binary-encounter-Bethe (BEB) theory on Hartree-Fock orbitals with an ωB97M-V threshold run on gaseous Bi(OMe)2, name: dimethoxobismuth (remark: not checked against measurements) finished: kiz (Maxwellian, Te = 2 eV) = 5.5e-16 m³/s, kiz (Maxwellian, Te = 3 eV) = 3.3e-15 m³/s, kiz (Maxwellian, Te = 5 eV) = 1.8e-14 m³/s, kiz (Maxwellian, Te = 10 eV) = 9e-14 m³/s
binary-encounter-Bethe (BEB) theory on Hartree-Fock orbitals with an ωB97M-V threshold run on gaseous GeF4, name: germanium tetrafluoride (remark: not checked against measurements; its ionization threshold is unsure) finished: kiz (Maxwellian, Te = 2 eV) = 6.9e-18 m³/s, kiz (Maxwellian, Te = 3 eV) = 1.5e-16 m³/s, kiz (Maxwellian, Te = 5 eV) = 2.2e-15 m³/s, kiz (Maxwellian, Te = 10 eV) = 2.1e-14 m³/s
binary-encounter-Bethe (BEB) theory on Hartree-Fock orbitals with an ωB97M-V threshold run on gaseous In(NEtMe)2, name: bis(ethylmethylamido)indium (remark: not checked against measurements; its ionization threshold is unsure) finished: kiz (Maxwellian, Te = 2 eV) = 1.1e-15 m³/s, kiz (Maxwellian, Te = 3 eV) = 6.4e-15 m³/s, kiz (Maxwellian, Te = 5 eV) = 3.6e-14 m³/s, kiz (Maxwellian, Te = 10 eV) = 1.7e-13 m³/s
binary-encounter-Bethe (BEB) theory on Hartree-Fock orbitals with an ωB97M-V threshold run on gaseous SiH2I, name: iodosilyl radical (remark: not checked against measurements) finished: kiz (Maxwellian, Te = 2 eV) = 5.5e-16 m³/s, kiz (Maxwellian, Te = 3 eV) = 3.7e-15 m³/s, kiz (Maxwellian, Te = 5 eV) = 2e-14 m³/s, kiz (Maxwellian, Te = 10 eV) = 8.6e-14 m³/s
binary-encounter-Bethe (BEB) theory on Hartree-Fock orbitals with an ωB97M-V threshold run on gaseous FeF2(CO)3, name: tricarbonyldifluoroiron (remark: not checked against measurements; Hartree-Fock's electronic state may differ from DFT's) finished: kiz (Maxwellian, Te = 2 eV) = 5.5e-17 m³/s, kiz (Maxwellian, Te = 3 eV) = 6.4e-16 m³/s, kiz (Maxwellian, Te = 5 eV) = 6.4e-15 m³/s, kiz (Maxwellian, Te = 10 eV) = 5e-14 m³/s
binary-encounter-Bethe (BEB) theory on Hartree-Fock orbitals with an ωB97M-V threshold run on gaseous Co(OH), name: hydroxocobalt (remark: not checked against measurements; its ionization threshold is unsure; Hartree-Fock's electronic state may differ from DFT's; spin-contaminated) finished: kiz (Maxwellian, Te = 2 eV) = 3.5e-16 m³/s, kiz (Maxwellian, Te = 3 eV) = 2e-15 m³/s, kiz (Maxwellian, Te = 5 eV) = 9.5e-15 m³/s, kiz (Maxwellian, Te = 10 eV) = 4e-14 m³/s
binary-encounter-Bethe (BEB) theory on Hartree-Fock orbitals with an ωB97M-V threshold run on gaseous Nb(NH2)3, name: triamidoniobium (remark: not checked against measurements; Hartree-Fock's electronic state may differ from DFT's) finished: kiz (Maxwellian, Te = 2 eV) = 9.9e-16 m³/s, kiz (Maxwellian, Te = 3 eV) = 5.2e-15 m³/s, kiz (Maxwellian, Te = 5 eV) = 2.5e-14 m³/s, kiz (Maxwellian, Te = 10 eV) = 1.1e-13 m³/s
binary-encounter-Bethe (BEB) theory on Hartree-Fock orbitals with an ωB97M-V threshold run on gaseous GeMe3(vinyl), name: trimethyl(vinyl)germane (remark: not checked against measurements) finished: kiz (Maxwellian, Te = 2 eV) = 3.7e-16 m³/s, kiz (Maxwellian, Te = 3 eV) = 3.2e-15 m³/s, kiz (Maxwellian, Te = 5 eV) = 2.2e-14 m³/s, kiz (Maxwellian, Te = 10 eV) = 1.2e-13 m³/s